First-principles data

RPA@r2SCAN gives orthorhombic ScB3N4 (Amm2) (atomic ordering with Ima2 symmetry) (remark: doubtful: a label or description may not fit the structure that was computed) a ΔE vs. P-43m order of -237.8 meV per atom.
BLYP predicts that Cu3SbS4 (P-43m) (P-42m order) (remark: doubtful: it includes the strain energy of another functional's geometry) has a ΔE vs. P-43m order of -0.667 meV per atom.
vdW-DF2 gives orthorhombic Au3NbTe4 (gold niobium telluride) (Ima2) (remark: doubtful: it includes the strain energy of another functional's geometry) a ΔE vs. P-43m order of 106.6 meV per atom.
HSE06 hybrid DFT predicts that orthorhombic Hg3ZnS4 (mercury zinc sulfide) (Amm2) (atomic ordering with Ima2 symmetry) has a ΔE vs. P-43m order of 10.12 meV per atom.